Relaxed structures from a DFT study of interstitial H near the interface of Si3N4 on the polar faces of GaN

They can include metastable forms and reference structures, such as a clean host or a free molecule. Learned potentials proposed many of the starting structures, and made any amorphous part.

A periodic cell (Ga75H22N146Si50, charge +1), relaxed in r2SCAN:
293
Lattice="11.4786 0 0 -0.4415 11.4701 0 -0.2932 -0.2245 23.9293" pbc="T T T"
H 7.246 10.295 0.022
N 10.16 1.23 0.443
N 0.032 6.63 0.544
N 9.183 4.404 0.688
N 1.686 0.431 0.835
N 6.992 1.965 0.792
N 3.839 2.713 0.841
N 0.762 3.566 0.838
N 6.132 4.98 0.768
N 2.167 8.856 0.831
N 10.538 9.634 0.783
N 4.302 11.09 0.781
N 3.057 5.776 0.861
N 8.304 7.354 0.929
N 5.265 8.077 0.894
N 7.417 10.401 1.01
Ga 8.735 2.499 1.254
Ga 9.232 10.97 1.318
Ga 6.53 0.273 1.447
Ga 0.404 1.677 1.36
Ga 5.693 3.169 1.411
Ga 10.95 4.873 1.423
Ga 4.75 6.261 1.416
Ga 1.785 7.028 1.367
Ga 10.134 7.84 1.351
Ga 0.841 10.182 1.386
Ga 3.37 0.9 1.456
Ga 2.584 4.086 1.466
Ga 7.845 5.56 1.465
Ga 3.917 9.336 1.493
Ga 6.998 8.612 1.561
N 0.355 1.739 3.335
N 8.795 2.503 3.269
N 10.966 4.831 3.341
N 10.105 7.845 3.313
N 9.219 10.936 3.296
N 6.533 0.195 3.399
N 3.473 0.946 3.404
N 5.654 3.258 3.369
N 2.57 4.001 3.407
N 7.875 5.548 3.384
N 4.814 6.315 3.385
N 1.692 7.087 3.352
N 3.909 9.362 3.411
N 0.814 10.122 3.36
N 7.002 8.61 3.465
Ga 1.68 0.448 3.986
Ga 10.09 1.235 3.988
Ga 7.012 1.994 3.96
Ga 3.901 2.732 4.025
Ga 0.803 3.507 3.995
Ga 9.21 4.265 3.983
Ga 6.101 5.027 4.02
Ga 3.024 5.805 3.982
Ga -0.053 6.601 4.016
Ga 8.351 7.334 4.019
Ga 2.121 8.861 4.019
Ga 10.53 9.645 3.974
Ga 7.455 10.426 4.005
Ga 5.229 8.081 4.057
Ga 4.344 11.156 4.053
N 7.007 1.984 5.931
N 9.214 4.271 5.936
N 3.022 5.802 5.948
N 10.525 9.645 5.936
N 1.686 0.454 5.96
N 10.091 1.22 5.953
N 3.902 2.74 5.976
N 0.809 3.508 5.952
N 6.114 5.029 5.963
N -0.068 6.581 5.967
N 8.342 7.342 5.963
N 5.226 8.093 5.992
N 2.129 8.873 5.97
N 7.453 10.412 5.958
N 4.343 11.157 5.997
Ga 6.559 0.206 6.597
Ga 3.446 0.963 6.613
Ga 0.376 1.729 6.616
Ga 8.762 2.487 6.585
Ga 5.673 3.239 6.589
Ga 2.577 4.019 6.594
Ga 10.979 4.784 6.585
Ga 7.883 5.548 6.56
Ga 4.784 6.296 6.595
Ga 1.713 7.082 6.586
Ga 10.102 7.877 6.6
Ga 7.002 8.625 6.574
Ga 3.894 9.37 6.606
Ga 0.806 10.148 6.613
Ga 9.213 10.91 6.606
N 8.759 2.491 8.541
N 5.667 3.231 8.544
N 10.992 4.785 8.544
N 7.878 5.56 8.503
N 4.789 6.284 8.546
N 1.719 7.083 8.534
N 6.996 8.628 8.524
N 3.892 9.355 8.549
N 6.548 0.192 8.561
N 3.446 0.964 8.57
N 0.384 1.725 8.59
N 2.578 4.014 8.556
N 10.108 7.903 8.563
N 0.811 10.143 8.591
N 9.21 10.908 8.569
Ga 9.204 4.292 9.118
Ga -0.05 6.592 9.12
Ga 8.326 7.35 9.104
Ga 5.232 8.079 9.131
Ga 10.085 1.221 9.201
Ga 6.993 1.973 9.188
Ga 3.898 2.744 9.211
Ga 0.836 3.505 9.23
Ga 6.125 5.01 9.15
Ga 3.016 5.793 9.19
Ga 2.134 8.856 9.204
Ga 7.443 10.4 9.197
Ga 4.32 11.142 9.17
Ga 1.706 0.444 9.26
Ga 10.537 9.691 9.277
N 9.2 4.335 11.05
N 8.341 7.369 11.036
N 10.067 1.234 11.139
N 6.141 4.978 11.11
N 3.008 5.794 11.142
N -0.055 6.623 11.057
N 5.245 8.04 11.074
N 4.275 11.094 11.108
N 1.71 0.424 11.236
N 6.996 1.957 11.162
N 3.897 2.75 11.17
N 0.833 3.52 11.237
N 2.146 8.825 11.171
N 7.428 10.394 11.165
N 10.538 9.74 11.347
Ga 10.965 4.847 11.626
Ga 10.094 7.889 11.625
Ga 6.471 0.155 11.73
Ga 8.779 2.552 11.696
Ga 7.871 5.607 11.688
Ga 4.799 6.246 11.7
Ga 6.993 8.593 11.686
Ga 3.935 9.287 11.727
Ga 0.351 1.701 11.842
Ga 5.666 3.205 11.772
Ga 1.688 7.044 11.794
Ga 3.476 0.956 11.862
Ga 2.61 4.041 11.918
Ga 0.928 10.112 11.95
Ga 9.096 11.031 11.966
H 3.629 1.08 13.435
H 0.246 1.513 13.387
N 8.99 2.938 13.547
N 6.072 -0.01 13.561
N 10.803 5.206 13.579
N 8.136 5.78 13.613
N 5.021 6.096 13.601
N 10.017 7.823 13.636
N 6.973 8.271 13.585
N 1.425 7.112 13.737
N 4.057 8.683 13.739
N 2.951 4.278 13.797
N 9.015 -0.008 13.888
N 5.582 3.126 13.877
H 10.224 8.78 13.924
N 1.538 9.782 13.946
H -0.004 4.528 13.989
H 6.555 3.379 14.091
Si 9.164 4.546 14.083
H 4.275 9.627 14.103
Si 8.328 7.384 14.169
Si 5.479 7.608 14.193
Si -0.139 6.752 14.297
H 0.444 2.664 14.432
Si 4.559 4.641 14.356
Si 2.402 8.329 14.479
Si 5.662 1.329 14.602
Si 8.883 1.629 14.649
Si 6.999 11.168 14.573
N 0.55 3.396 15.142
H 9.828 10.637 15.109
Si 0.957 10.601 15.241
N 7.296 1.366 15.28
Si 2.178 3.903 15.263
N 1.543 0.79 15.532
N 9.207 4.33 15.748
N 10.693 10.651 15.679
N 8.487 7.886 15.839
N 4.675 0.469 15.912
N 10.121 1.816 15.904
N 3.366 2.746 15.854
N 5.7 7.647 15.904
N 6.599 10.178 15.909
N -0.384 6.779 16.018
N 4.71 4.838 16.087
Si 10.607 3.449 16.168
N 2.805 8.04 16.166
Si -0.044 0.869 16.329
Si 3.06 1.184 16.292
H 9.055 5.115 16.366
N 1.949 5.253 16.394
Si 7.033 8.605 16.439
Si 9.802 7.566 16.91
Si 4.382 7.926 16.904
N 1.267 10.006 16.875
Si 5.29 10.867 16.909
Si 4.546 3.349 16.986
H 6.439 2.076 17.071
Si 3.447 5.395 17.201
Si 0.505 5.73 17.173
Si -0.352 10.192 17.353
N 4.245 9.583 17.515
N 11.073 4.195 17.61
Si 2.512 9.162 17.599
N 5.704 2.369 17.721
H 6.811 6.034 17.832
N 2.599 1.355 17.928
N 10.282 8.914 17.934
N -0.129 0.311 18.009
N 9.393 6.42 18.087
N 4.061 6.7 18.1
N 7.09 8.766 18.149
N 6.857 0.12 18.17
N 3.495 4.006 18.198
H 2.134 0.589 18.39
H 8.757 2.121 18.617
N 0.597 6.747 18.587
Si 7.918 5.976 18.8
Si 2.678 2.735 18.942
Si 7.369 10.36 18.882
N 9.647 2.193 19.106
Si 10.059 3.875 19.057
Si 5.913 1.274 19.153
N 8.357 4.415 19.338
N 2.098 8.851 19.324
Si 10.36 0.683 19.441
Si 10.564 6.499 19.38
N 8.982 10.669 19.496
Si 6.503 8.122 19.722
Si 10.096 9.288 19.661
Si 4.279 6.27 19.828
N 4.976 -0.071 19.946
Si 1.603 7.265 19.945
N 1.301 3.024 19.964
N 3.821 2.293 20.117
N 10.931 4.966 20.073
N 5.429 4.895 20.164
N 7.497 6.854 20.245
N 2.563 5.858 20.268
N 9.894 7.76 20.315
N 4.894 7.921 20.268
N 6.643 9.75 20.317
N 6.403 2.465 20.373
Si 7.119 4.026 20.445
N 2.143 0.316 20.501
Si 1.128 4.648 20.62
N -0.031 9.888 20.586
Si 1.72 10.062 20.585
Si 3.779 0.734 20.798
Si 4.899 3.363 20.761
Si 4.78 9.734 20.804
N 10.991 0.933 21.135
Si 1.134 1.596 21.058
H -0.388 10.702 21.104
Si 8.691 7.362 21.477
H 0.159 8.227 21.521
N 0.701 7.365 21.557
N 3.136 9.873 21.672
Si 7.259 10.093 21.921
N 8.363 0.283 22.142
N 7.364 4.299 22.178
N 0.773 4.827 22.323
N 8.209 8.745 22.314
N 4.517 3.634 22.415
N 9.548 6.022 22.361
N 5.527 10.143 22.401
H 7.561 0.825 22.488
N 4.077 0.935 22.472
Si 9.8 1.256 22.513
N 1.677 2.299 22.537
N 10.121 3.03 22.518
H 5.496 6.117 22.564
Si -0.162 6.235 22.658
Si 8.969 4.391 22.844
Si 0.381 3.349 23.048
Si 5.786 4.72 22.951
Si 4.05 10.824 22.964
Si 3.43 2.402 23.052
H 1.932 8.629 23.739
H 10.174 9.394 23.691
H 7.955 7.278 23.847
H 5.01 7.905 23.804

A periodic cell (Ga75H22N146Si50, charge -1), relaxed in r2SCAN:
293
Lattice="11.4786 0 0 -0.4415 11.4701 0 -0.2932 -0.2245 23.9293" pbc="T T T"
H 7.214 10.315 0.017
N 10.157 1.232 0.439
N 0.03 6.63 0.543
N 9.182 4.405 0.686
N 1.681 0.434 0.829
N 6.986 1.968 0.787
N 3.835 2.714 0.84
N 0.76 3.567 0.835
N 6.129 4.982 0.765
N 2.162 8.86 0.824
N 10.532 9.637 0.775
N 4.3 11.091 0.781
N 3.054 5.78 0.853
N 8.297 7.358 0.92
N 5.257 8.08 0.886
N 7.408 10.408 1.004
Ga 8.729 2.501 1.252
Ga 10.128 7.842 1.345
Ga 9.224 10.973 1.311
Ga 0.399 1.679 1.359
Ga 5.688 3.174 1.411
Ga 10.948 4.876 1.42
Ga 4.746 6.264 1.415
Ga 1.782 7.032 1.365
Ga 0.834 10.186 1.382
Ga 6.523 0.28 1.452
Ga 3.365 0.902 1.455
Ga 2.581 4.091 1.464
Ga 7.842 5.563 1.46
Ga 3.91 9.339 1.492
Ga 6.99 8.618 1.553
N 0.346 1.749 3.328
N 8.783 2.513 3.261
N 10.957 4.839 3.334
N 1.684 7.097 3.342
N 10.094 7.852 3.302
N 9.207 10.945 3.285
N 6.52 0.206 3.397
N 3.463 0.955 3.4
N 5.645 3.268 3.365
N 2.562 4.013 3.402
N 7.863 5.556 3.375
N 4.804 6.325 3.381
N 3.899 9.37 3.406
N 0.803 10.13 3.35
N 6.988 8.619 3.453
Ga 1.67 0.457 3.988
Ga 10.079 1.245 3.984
Ga 7.001 2.004 3.968
Ga 3.891 2.743 4.027
Ga 0.794 3.518 3.996
Ga 9.199 4.275 3.983
Ga 6.09 5.038 4.024
Ga 3.013 5.817 3.99
Ga -0.06 6.611 4.013
Ga 8.336 7.343 4.015
Ga 2.11 8.87 4.021
Ga 10.518 9.655 3.97
Ga 7.441 10.434 4.005
Ga 5.216 8.092 4.064
Ga 4.332 11.163 4.059
N 1.671 0.471 5.948
N 10.074 1.239 5.935
N 6.992 1.997 5.93
N 0.796 3.528 5.943
N 9.198 4.285 5.928
N 3.006 5.824 5.948
N 8.319 7.354 5.947
N 10.507 9.658 5.92
N 7.431 10.424 5.946
N 3.888 2.758 5.97
N 6.096 5.045 5.96
N -0.077 6.596 5.95
N 5.207 8.11 5.994
N 2.114 8.888 5.96
N 4.327 11.168 5.995
Ga 6.543 0.217 6.61
Ga 3.433 0.979 6.618
Ga 0.358 1.748 6.614
Ga 8.749 2.502 6.594
Ga 5.658 3.255 6.6
Ga 2.564 4.04 6.602
Ga 10.963 4.804 6.589
Ga 7.867 5.564 6.568
Ga 4.768 6.315 6.613
Ga 1.696 7.106 6.607
Ga 10.082 7.884 6.589
Ga 6.985 8.639 6.588
Ga 3.87 9.384 6.629
Ga 0.788 10.163 6.615
Ga 9.192 10.928 6.599
N 8.742 2.508 8.54
N 5.652 3.251 8.544
N 10.971 4.813 8.531
N 7.859 5.574 8.499
N 1.698 7.121 8.546
N 10.077 7.9 8.518
N 6.973 8.645 8.526
N 9.179 10.935 8.536
N 6.527 0.207 8.562
N 3.434 0.988 8.557
N 0.361 1.759 8.567
N 2.567 4.047 8.551
N 4.771 6.309 8.555
N 3.857 9.374 8.564
N 0.781 10.169 8.565
Ga 9.189 4.311 9.133
Ga -0.076 6.623 9.141
Ga 8.311 7.365 9.126
Ga 1.68 0.47 9.248
Ga 10.073 1.231 9.21
Ga 6.977 1.988 9.2
Ga 3.878 2.768 9.22
Ga 0.818 3.541 9.227
Ga 6.11 5.031 9.167
Ga 2.992 5.83 9.216
Ga 5.207 8.108 9.163
Ga 10.493 9.686 9.248
Ga 7.431 10.418 9.217
Ga 4.296 11.16 9.192
Ga 2.086 8.905 9.269
N 8.309 7.372 11.038
N 10.066 1.249 11.141
N 9.186 4.348 11.054
N 6.124 4.996 11.114
N -0.076 6.655 11.059
N 5.208 8.077 11.097
N 4.255 11.117 11.12
N 1.694 0.502 11.174
N 6.982 1.972 11.164
N 3.881 2.787 11.169
N 0.825 3.584 11.199
N 2.985 5.85 11.16
N 2.054 8.926 11.233
N 10.445 9.715 11.181
N 7.414 10.415 11.17
Ga 10.951 4.889 11.645
Ga 6.46 0.162 11.74
Ga 8.775 2.559 11.706
Ga 7.857 5.625 11.724
Ga 4.784 6.273 11.717
Ga 10.068 7.92 11.704
Ga 6.98 8.613 11.706
Ga 0.356 1.76 11.821
Ga 5.653 3.221 11.775
Ga 1.648 7.12 11.833
Ga 3.867 9.315 11.785
Ga 3.44 0.978 11.852
Ga 2.59 4.085 11.919
Ga 9.143 11.01 11.982
Ga 0.718 10.267 12.062
H -0.2 10.969 13.212
H 3.6 1.105 13.421
H 0.289 1.769 13.363
N 6.053 -0.016 13.57
N 8.96 2.943 13.555
N 10.807 5.196 13.59
N 8.11 5.776 13.64
N 5.048 6.066 13.609
N 10.03 7.829 13.624
N 7.011 8.268 13.599
N 2.954 4.268 13.808
N 1.432 7.105 13.772
N 4.122 8.608 13.774
N 8.978 0.014 13.86
N 5.58 3.111 13.881
H 0.007 4.534 13.99
H 6.556 3.364 14.085
Si 9.162 4.555 14.087
Si 8.435 7.42 14.14
H 4.302 9.554 14.144
N 1.817 9.765 14.087
Si 5.541 7.571 14.205
Si -0.193 6.831 14.264
H 0.451 2.689 14.43
Si 4.566 4.624 14.358
Si 2.466 8.27 14.539
Si 5.658 1.317 14.612
Si 8.868 1.62 14.637
Si 6.994 11.158 14.566
H 9.915 10.403 15.112
N 0.564 3.385 15.184
Si 0.998 10.562 15.222
N 7.284 1.356 15.298
Si 2.183 3.896 15.277
N 1.536 0.764 15.535
N 10.73 10.595 15.698
N 9.212 4.318 15.758
N 4.679 0.461 15.934
N 10.113 1.8 15.893
N 3.37 2.726 15.864
N 5.738 7.611 15.926
N 8.508 7.878 15.854
N 6.606 10.163 15.911
N -0.372 6.774 16.024
N 4.717 4.817 16.094
Si 10.609 3.433 16.171
N 2.847 7.957 16.239
Si -0.061 0.825 16.285
Si 3.049 1.16 16.291
H 9.079 5.118 16.36
N 1.966 5.231 16.425
Si 7.063 8.589 16.432
Si 9.822 7.563 16.903
Si 4.429 7.893 16.935
N 1.317 10.014 16.92
Si 5.299 10.849 16.903
Si 4.551 3.328 16.988
H 6.439 2.052 17.063
Si 3.467 5.385 17.214
Si 0.509 5.728 17.159
Si -0.302 10.17 17.364
N 4.279 9.557 17.533
N 11.071 4.186 17.619
Si 2.546 9.133 17.603
N 5.72 2.358 17.729
H 6.822 6.024 17.841
N 2.608 1.341 17.938
N -0.13 0.298 17.997
N 10.316 8.9 17.953
N 9.406 6.422 18.099
N 4.122 6.661 18.135
N 6.876 0.106 18.177
N 3.516 3.99 18.213
N 7.107 8.755 18.155
H 2.11 0.581 18.374
H 8.786 2.108 18.576
N 0.614 6.726 18.601
Si 7.934 5.971 18.799
Si 2.684 2.723 18.94
Si 7.385 10.346 18.882
Si 5.938 1.258 19.147
N 9.648 2.182 19.114
Si 10.068 3.867 19.052
N 8.363 4.408 19.345
N 2.129 8.827 19.346
Si 10.372 0.67 19.42
Si 10.576 6.491 19.381
N 8.994 10.656 19.509
Si 6.515 8.114 19.721
Si 10.114 9.276 19.658
Si 4.299 6.255 19.846
Si 1.619 7.248 19.949
N 4.989 -0.076 19.955
N 1.303 3.013 19.965
N 3.808 2.292 20.14
N 10.932 4.956 20.084
N 5.445 4.881 20.189
N 2.579 5.842 20.285
N 7.508 6.846 20.251
N 9.91 7.752 20.329
N 4.912 7.911 20.293
N 6.652 9.743 20.321
N 6.407 2.453 20.379
Si 7.123 4.018 20.444
N 2.153 0.302 20.514
Si 1.131 4.638 20.617
N -0.014 9.876 20.594
Si 1.735 10.045 20.587
Si 3.787 0.729 20.799
Si 4.905 3.347 20.766
Si 4.794 9.725 20.808
N 10.997 0.926 21.133
Si 1.141 1.586 21.054
H -0.371 10.694 21.106
Si 8.7 7.356 21.475
H 0.175 8.219 21.528
N 0.715 7.356 21.571
N 3.15 9.864 21.684
Si 7.27 10.084 21.92
N 8.371 0.275 22.144
N 7.369 4.289 22.181
N 0.779 4.819 22.326
N 8.216 8.736 22.321
N 4.522 3.626 22.422
N 9.551 6.014 22.366
N 5.541 10.142 22.409
H 7.57 0.814 22.495
N 4.083 0.93 22.477
Si 9.808 1.252 22.501
N 1.678 2.291 22.539
N 10.124 3.025 22.518
H 5.501 6.114 22.564
Si -0.157 6.228 22.655
Si 8.972 4.387 22.841
Si 5.79 4.716 22.945
Si 3.431 2.397 23.05
Si 0.383 3.343 23.044
Si 4.059 10.82 22.964
H 1.928 8.632 23.732
H 10.165 9.395 23.683
H 7.949 7.287 23.839
H 4.999 7.908 23.796

A periodic cell (Ga75H22N146Si50, charge +1), relaxed in r2SCAN:
293
Lattice="11.4786 0 0 -0.4415 11.4701 0 -0.2932 -0.2245 23.9293" pbc="T T T"
H 7.248 10.304 0.024
N 10.162 1.23 0.447
N 0.035 6.631 0.545
N 9.185 4.404 0.687
N 1.689 0.434 0.836
N 6.995 1.967 0.793
N 3.842 2.715 0.841
N 0.764 3.567 0.839
N 6.134 4.982 0.764
N 2.17 8.859 0.831
N 10.542 9.637 0.784
N 4.305 11.092 0.785
N 3.059 5.778 0.859
N 8.307 7.357 0.928
N 5.267 8.08 0.893
N 7.42 10.406 1.013
Ga 8.737 2.501 1.257
Ga 9.235 10.972 1.321
Ga 0.407 1.679 1.363
Ga 5.695 3.173 1.411
Ga 10.952 4.875 1.422
Ga 4.753 6.264 1.414
Ga 1.788 7.031 1.366
Ga 10.137 7.843 1.35
Ga 0.845 10.185 1.387
Ga 6.533 0.277 1.45
Ga 3.373 0.903 1.459
Ga 2.587 4.089 1.466
Ga 7.848 5.563 1.461
Ga 3.919 9.338 1.494
Ga 7 8.616 1.56
N 0.359 1.745 3.337
N 8.799 2.509 3.27
N 10.97 4.837 3.34
N 10.11 7.851 3.311
N 9.224 10.942 3.299
N 6.536 0.201 3.402
N 3.476 0.952 3.406
N 5.657 3.265 3.369
N 2.574 4.007 3.408
N 7.878 5.553 3.38
N 4.818 6.32 3.383
N 1.696 7.093 3.351
N 3.913 9.368 3.412
N 0.819 10.128 3.36
N 7.005 8.616 3.463
Ga 1.685 0.454 3.987
Ga 10.095 1.242 3.99
Ga 7.015 2.001 3.959
Ga 3.904 2.739 4.027
Ga 0.806 3.514 3.996
Ga 9.214 4.273 3.981
Ga 6.105 5.034 4.019
Ga 3.028 5.811 3.983
Ga -0.048 6.606 4.014
Ga 8.355 7.339 4.014
Ga 2.125 8.866 4.019
Ga 10.535 9.651 3.974
Ga 7.459 10.431 4.004
Ga 5.232 8.086 4.055
Ga 4.346 11.161 4.053
N 7.011 1.995 5.93
N 9.219 4.282 5.933
N 3.026 5.811 5.948
N 10.534 9.654 5.936
N 1.692 0.464 5.96
N 10.097 1.232 5.956
N 3.906 2.75 5.979
N 0.813 3.518 5.953
N 6.119 5.039 5.962
N -0.061 6.588 5.962
N 8.348 7.35 5.955
N 5.23 8.101 5.99
N 2.134 8.881 5.97
N 7.457 10.42 5.958
N 4.346 11.166 5.998
Ga 6.562 0.217 6.59
Ga 3.45 0.973 6.616
Ga 0.385 1.739 6.616
Ga 8.766 2.502 6.58
Ga 5.677 3.251 6.589
Ga 2.581 4.031 6.596
Ga 10.984 4.795 6.588
Ga 7.888 5.56 6.56
Ga 4.788 6.305 6.596
Ga 1.716 7.091 6.59
Ga 10.108 7.883 6.594
Ga 7.008 8.629 6.568
Ga 3.899 9.376 6.607
Ga 0.815 10.158 6.614
Ga 9.22 10.919 6.601
N 8.761 2.51 8.535
N 5.672 3.247 8.545
N 10.997 4.799 8.544
N 7.886 5.576 8.501
N 4.793 6.296 8.546
N 1.722 7.096 8.536
N 10.116 7.911 8.548
N 7.002 8.631 8.515
N 3.899 9.364 8.55
N 6.549 0.205 8.555
N 3.451 0.977 8.576
N 0.397 1.738 8.594
N 2.581 4.028 8.559
N 0.826 10.159 8.592
N 9.219 10.92 8.567
Ga 9.209 4.312 9.125
Ga -0.048 6.609 9.135
Ga 8.341 7.363 9.116
Ga 5.24 8.089 9.133
Ga 10.092 1.245 9.174
Ga 6.997 1.988 9.183
Ga 3.903 2.762 9.209
Ga 0.838 3.524 9.236
Ga 6.135 5.028 9.152
Ga 3.019 5.808 9.193
Ga 2.142 8.866 9.214
Ga 7.441 10.403 9.163
Ga 4.322 11.15 9.164
Ga 1.714 0.455 9.274
Ga 10.553 9.686 9.259
N 8.357 7.391 11.037
N 10.072 1.267 11.119
N 9.203 4.355 11.054
N 6.152 4.998 11.107
N 3.012 5.809 11.143
N -0.052 6.646 11.061
N 5.255 8.055 11.074
N 7.425 10.4 11.134
N 4.279 11.102 11.106
N 6.998 1.967 11.157
N 3.902 2.769 11.172
N 0.83 3.536 11.241
N 2.155 8.84 11.18
N 1.731 0.444 11.277
N 10.563 9.756 11.306
Ga 10.965 4.878 11.649
Ga 6.48 0.162 11.704
Ga 8.776 2.579 11.691
Ga 7.878 5.638 11.713
Ga 4.803 6.259 11.699
Ga 10.104 7.911 11.725
Ga 7.006 8.596 11.694
Ga 3.943 9.289 11.743
Ga 3.51 0.98 11.839
Ga 0.353 1.724 11.848
Ga 5.677 3.233 11.77
Ga 1.685 7.056 11.81
Ga 9.124 11.017 11.776
Ga 2.604 4.062 11.917
Ga 0.937 10.115 11.977
H 0.197 1.508 13.386
N 6.075 -0.04 13.531
H 3.867 1.16 13.46
N 8.939 2.974 13.546
N 10.799 5.213 13.592
N 8.102 5.808 13.639
N 5.017 6.102 13.599
N 10.026 7.861 13.64
N 7 8.299 13.591
N 1.418 7.12 13.741
N 4.08 8.671 13.744
N 5.559 3.14 13.849
N 2.937 4.273 13.797
N 8.972 0.053 13.884
H -0.01 4.545 14.002
N 1.599 9.796 13.965
H 6.527 3.371 14.099
Si 9.154 4.59 14.083
Si 8.421 7.446 14.143
H 4.281 9.613 14.118
Si 5.519 7.605 14.188
Si 4.547 4.647 14.343
Si -0.201 6.842 14.267
H 9.323 11.058 14.31
H 0.424 2.641 14.438
Si 5.507 1.304 14.52
Si 2.421 8.307 14.479
Si 6.924 11.185 14.608
Si 8.777 1.744 14.701
N 7.198 1.38 15.246
N 0.536 3.365 15.155
Si 2.16 3.892 15.26
Si 0.981 10.558 15.273
H 9.972 9.936 15.428
N 1.464 0.756 15.55
N 9.193 4.314 15.748
N 10.717 10.56 15.728
N 3.335 2.707 15.839
N 4.616 0.417 15.9
N 10.06 1.803 15.908
N 5.731 7.631 15.903
N 8.515 7.933 15.851
N 6.594 10.179 15.925
N -0.38 6.79 16.019
N 4.69 4.808 16.076
Si 10.599 3.441 16.172
N 2.83 8.023 16.172
Si -0.136 0.809 16.321
Si 3.001 1.154 16.304
H 9.029 5.088 16.378
N 1.942 5.239 16.392
Si 7.051 8.599 16.445
Si 9.821 7.575 16.914
Si 4.409 7.895 16.898
N 1.359 10.032 16.924
Si 5.27 10.856 16.921
H 6.398 2.036 17.044
Si 4.518 3.317 16.968
Si 3.44 5.378 17.197
Si 0.497 5.735 17.158
Si -0.242 10.187 17.443
N 4.284 9.543 17.541
N 11.063 4.192 17.61
Si 2.565 9.128 17.628
N 5.673 2.334 17.705
H 6.815 6.037 17.833
N 2.583 1.343 17.942
N -0.135 0.313 18.017
N 10.335 8.916 17.956
N 9.396 6.432 18.093
N 4.07 6.678 18.098
N 6.853 0.114 18.171
N 3.485 3.986 18.188
N 7.103 8.762 18.156
H 2.142 0.577 18.424
N 0.605 6.733 18.591
H 8.72 2.123 18.686
Si 7.923 5.979 18.799
Si 2.668 2.727 18.945
Si 7.366 10.355 18.888
Si 5.904 1.266 19.148
N 9.641 2.189 19.112
Si 10.057 3.872 19.055
N 8.355 4.413 19.332
N 2.113 8.833 19.342
Si 10.569 6.496 19.382
Si 10.351 0.679 19.453
N 8.978 10.664 19.505
Si 6.505 8.116 19.725
Si 10.094 9.281 19.671
Si 4.283 6.26 19.828
N 4.97 -0.08 19.946
N 1.293 3.015 19.969
Si 1.607 7.249 19.951
N 3.814 2.288 20.12
N 10.927 4.96 20.076
N 5.43 4.887 20.16
N 7.498 6.848 20.25
N 2.569 5.844 20.272
N 9.896 7.754 20.325
N 4.896 7.912 20.27
N 6.639 9.746 20.321
N 6.401 2.462 20.36
Si 7.117 4.025 20.439
N 2.143 0.306 20.512
Si 1.123 4.639 20.621
N -0.026 9.886 20.58
Si 1.728 10.05 20.597
Si 3.779 0.73 20.803
Si 4.897 3.357 20.758
Si 4.782 9.726 20.81
N 10.991 0.923 21.143
Si 1.133 1.588 21.064
H -0.38 10.701 21.101
Si 8.691 7.356 21.482
H 0.161 8.218 21.521
N 0.704 7.357 21.56
N 3.14 9.864 21.684
Si 7.26 10.089 21.924
N 8.364 0.28 22.147
N 7.365 4.291 22.173
N 0.773 4.822 22.325
N 8.209 8.741 22.316
N 4.519 3.629 22.413
N 9.548 6.016 22.365
N 5.53 10.14 22.406
H 7.562 0.819 22.498
N 4.081 0.932 22.475
Si 9.8 1.253 22.52
N 1.678 2.295 22.541
N 10.123 3.025 22.52
H 5.499 6.112 22.558
Si -0.162 6.23 22.66
Si 8.97 4.386 22.842
Si 5.789 4.717 22.947
Si 0.382 3.345 23.05
Si 4.054 10.823 22.97
Si 3.432 2.4 23.053
H 1.936 8.632 23.739
H 10.178 9.399 23.692
H 7.958 7.285 23.847
H 5.012 7.909 23.803
